DFT results

compound & system & theory & remark & result \\
\hline
bare amorphous Al2O3 & Cl atom (bonded to Al of the surface) of reacted HfCl4 (split into Cl3Hf (on Al and O) and Cl (on Al)), coverage 0.90 per nm² & PBEsol ΔSCF on r²SCAN+rVV10 geometries & its lab check passed, but had no case like this; one small patch, and a learned potential made the glass; other products may be lower & Cl 2p3/2 binding energy (referenced to the vacuum level of the adsorbate-free surface, calibrated to one measured line) 204.27 eV \\
α-cristobalite SiO2(101) with 2.4 OSiMe3 and 2.4 OH per nm² & Cl atom (bonded to Si of the surface) of reacted BCl3 (split into CH3BCl2 (with CH3 from the slab, with no bond to the surface) and Cl (on Si)), coverage 0.61 per nm² & HSE06 ΔSCF on r²SCAN+rVV10 geometries & its lab check passed, but had no case like this; one of several forms of this termination; other products may be lower & Cl 2p3/2 binding energy (referenced to the vacuum level of the adsorbate-free surface, calibrated to one measured line) 204.41 eV \\
clean NiSi(010) (Pnma setting, b the shortest axis) & Cl atom (bonded to Hf, and to Ni of the surface; one of 2 alike) of intact adsorbed HfCl4, adsorption density 0.89 nm⁻² & RPBE ΔSCF on r²SCAN+rVV10 geometries & its lab check passed, but had no case like this; the thin slab distorts; the surface is metastable, as it has a lower form & chlorine 2p3/2 electron binding energy below the Fermi level after calibration against a single experimental peak 198.97 eV \\
bare Ir(111) surface & Cl atom (in Cl2In; bonded to In, and to Ir of the surface) of reacted InCl3 (split into Cl2In (on Ir) and Cl (on Ir)), adsorption density 0.98 nm⁻² & r²SCAN ΔSCF on r²SCAN+rVV10 geometries & its lab check passed, but had no case like this; other products may be lower & chlorine 2p3/2 electron binding energy below the Fermi level after calibration against a single experimental peak 197.69 eV \\
bare Ru(0001) surface & Cl atom (bonded to Nb, and to Ru of the surface; one of 2 alike) of intact adsorbed NbCl5, adsorption density 0.99 nm⁻² & r²SCAN ΔSCF on r²SCAN+rVV10 geometries & its lab check passed, but had no case like this & chlorine 2p3/2 electron binding energy below the Fermi level after calibration against a single experimental peak 198.79 eV \\
unpassivated silicon (100) in the p(2×2) tilted-dimer structure & Cl atom (in Cl2HSi; bonded to Si; one of 2 alike) of reacted SiHCl3 (split into Cl2HSi (on Si) and Cl (on Si)), adsorption density 0.85 nm⁻² & r²SCAN ΔSCF on r²SCAN+rVV10 geometries & its lab check passed, but had no case like this; other products may be lower & Cl 2p3/2 binding energy (referenced to the vacuum level of the adsorbate-free surface, calibrated to one measured line) 204.81 eV \\
clean monoclinic HfO2(-111) surface & Cl atom (bonded to Hf of the surface) of the adsorbed product of the step HfCl3* → HfCl2* + Cl* (earlier: HfCl4 dissociates at its bond to Cl), adsorption density 0.76 nm⁻² & HSE06 ΔSCF on r²SCAN+rVV10 geometries & its lab check passed, but had no case like this; the product may have lower forms & Cl 2p3/2 binding energy (referenced to the vacuum level of the adsorbate-free surface, calibrated to one measured line) 202.71 eV \\
(0001) face of beta-Si3N4 bearing 6.0 NH2 and 6.0 NH species per square nanometre & Cl atom (in Cl4H5HfN3Ta; bonded to Ta; Cl-Ta 2.42 Å; one of 3 alike) of the adsorbed product of the step Hf-N-H* + TaCl5 → Hf-N-TaCl4* + HCl (earlier: HfCl4 binds at N-H and loses Cl as HCl, then NH3 replaces the grafted group's Cl with NH2, releasing HCl (three times)), adsorption density 0.67 nm⁻² & PBEsol ΔSCF on r²SCAN+rVV10 geometries & its lab check passed, but had no case like this; the product may have lower forms & Cl 2p3/2 binding energy (referenced to the vacuum level of the adsorbate-free surface, calibrated to one measured line) 202.01 eV \\
bare Cu(111) surface & Cl atom (bonded to 3 Cu of the surface) of reacted ClF (split into F (on Cu) and Cl (on Cu)), adsorption density 1.14 nm⁻² & PBEsol ΔSCF on r²SCAN+rVV10 geometries & its lab check passed, but had no case like this; other products may be lower & chlorine 2p3/2 electron binding energy below the Fermi level after calibration against a single experimental peak 198.37 eV \\
bare Mo(110) & Cl atom (bonded to Hf, and to 2 Mo of the surface) of intact adsorbed HfCl4, coverage 0.89 per nm² & r²SCAN ΔSCF on r²SCAN+rVV10 geometries & its lab check passed, but had no case like this & chlorine 2p3/2 electron binding energy below the Fermi level after calibration against a single experimental peak 199.56 eV \\